| compound | case | theory | remark | electromechanical coupling kt² [%] |
|---|---|---|---|---|
| wz-GaN:Ca,Zr with 16.7% Ca and 16.7% Zr as percentages of all cation sites | (0001)-oriented film at 0% biaxial strain, single Ga32Ca8Zr8N48 special quasirandom structure | GGA-PBEsol | not checked against measurements | 7.4 |
| wz-GaN:Li,Ta with 16.7% Li and 16.7% Ta as percentages of all cation sites | stress-free, Ga32Li8Ta8N48 SQS supercell, one configuration | r²SCAN | not checked against measurements; functionals disagree widely | 2.5 |
| wurtzite Zn0.67Mg0.33O with In on 4.17% of the cation sites and compensating vacancies on 2.08% of the cation sites | stress-free, one quasi-random Zn29Mg16In2O48 cell | r²SCAN | not checked against measurements; functionals disagree widely | 19.7 |
| wurtzite ZnO doped with Sn (2.08% of cation sites), charge-compensated by cation vacancies (2.08% of cation sites) | stress-free, Zn46SnO48 SQS supercell, one configuration | r²SCAN | not checked against measurements | 10.5 |